Calculations on CH2CHCH* + O* -> CH2CHC* + OH* on Pt (111) with r²SCAN+rVV10//rev-vdW-DF2 (remark: the same calculation in rev-vdW-DF2 missed its lab check) yield an activation barrier from the separately adsorbed reactants of 1.44 eV.

Calculations on the reaction C2* → 2 C* on Al-terminated D023-ZrAl3(110) with harmonic transition-state theory on rev-vdW-DF2 (remark: this method missed its lab check on barriers) yield a log10 of the forward rate constant in s⁻¹ (200 °C) of -3.4, a log10 of the forward rate constant in s⁻¹ (300 °C) of -0.6, a log10 of the forward rate constant in s⁻¹ (400 °C) of 1.4 and a log10 of the backward rate constant in s⁻¹ (300 °C, per site at unit coverages) of 1.9.

Calculations on the reaction 2 W(s) + NH3(g) → W2N(s) + 3/2 H2(g) with optB88-vdW//rev-vdW-DF2 (remark: not checked against measurements) yield an electronic reaction energy of -0.04 eV, a reaction free energy with each gas at 1 bar (200 °C) of -0.48 eV, a reaction free energy with each gas at 1 bar (300 °C) of -0.51 eV and a reaction free energy with each gas at 1 bar (400 °C) of -0.54 eV.

Calculations on the reaction O-H* + Ti(OiPr)4 → O-Ti(OiPr)3* + iPrOH (first ligand exchange) on hydroxylated monoclinic HfO2(-111) with 2.3 terminal OH, 2.3 bridging OH and 2.3 H2O per nm² (1.31 nm² slab cell) with transition-state theory on r²SCAN+rVV10 (remark: this method missed its lab check on barriers; a higher saddle may lie on the way) yield a log10 of the rate constant of crossing the barrier in s⁻¹ (from the adsorbed state, 100 °C) of 4.3, a log10 of the rate constant of crossing the barrier in s⁻¹ (from the adsorbed state, 200 °C) of 6.1, a log10 of the rate constant of crossing the barrier in s⁻¹ (from the adsorbed state, 300 °C) of 7.3 and a log10 of the rate constant of crossing the barrier in s⁻¹ (from the adsorbed state, 400 °C) of 8.1.

Calculations on the Si-Si bond-breaking attack of OH⁻(aq) on the Si(SiH3)F2-SiH3 cluster model of silicon (no added explicit water, 1 mol L⁻¹ etchant, associative reaction path) with B3LYP-D4/C-PCM (remark: this method missed its lab check; with so few waters the barrier may be far off) yield a Gibbs energy rise at 25 °C (between the two points that set ωB97M-V's barrier) of 45.4 kJ/mol.

With r²SCAN+rVV10, we obtain for 4H-SiC(11-20), clean before adsorbing 0.9 O nm⁻² (lateral cell area of 1.07 nm²) (remark: a rebuilt layer, which a real surface needn't reach; this coverage is unstable against its neighbours, or a lower structure was missed) a mean Bader charge (added O bonded to 2 Si) of -1.67 e and a mean O-Si bond length (added O bonded to 2 Si) of 1.644 Å.

Calculations on the band of the symmetric C-H stretch of CH3 bonded to N (the lower in wavenumber of 2 such; 2 modes per cell) at the reacting site after the step Ge-H* + Hf(NEtMe)4 → Ge-Hf(NEtMe)3* + HNEtMe on H/Ge(100)-(2×1) at 1 ML coverage (one H on each dimerized Ge) (lateral cell size 1.3 nm²) with r²SCAN+rVV10 (remark: not checked against measurements; the product may have lower forms) yield an infrared intensity (per cell, field normal to the surface) of 7.8 km/mol.

Calculations on Al(Me-amd)Cl2 adsorbed on Al/Co-terminated CoAl(110) (Me-amd: N,N'-dimethylacetamidinate) with detailed balance with unit sticking on optB88-vdW//rev-vdW-DF2 (remark: the same calculation in rev-vdW-DF2 missed its lab check on binding energies) yield a log10 of the desorption rate constant in s⁻¹ (200 °C) of -0.6.